{"formula": "CaTh2N3F", "sg": "R-3m", "case": "gap: HSE06", "xc": "the Bethe-Salpeter equation (on r2SCAN's bands, from HSE06's gap)", "first bright exciton energy (based on the HSE06 gap) [eV]": 2.81}
{"formula": "La4O5Te", "sg": "I-4", "case": "gap: HSE06", "xc": "the Bethe-Salpeter equation (on r2SCAN's bands, from HSE06's gap)", "first bright exciton energy (based on the HSE06 gap) [eV]": 2.71}
{"formula": "KNa2BiO4", "sg": "P2/c", "case": "gap: HSE06", "xc": "the Bethe-Salpeter equation (on r2SCAN's bands, from HSE06's gap)", "first bright exciton energy (based on the HSE06 gap) [eV]": 2.36}
{"formula": "Hf3SnO8", "sg": "P2", "case": "gap: HSE06", "xc": "the Bethe-Salpeter equation (on r2SCAN's bands, from HSE06's gap)", "first bright exciton energy (based on the HSE06 gap) [eV]": 5.01}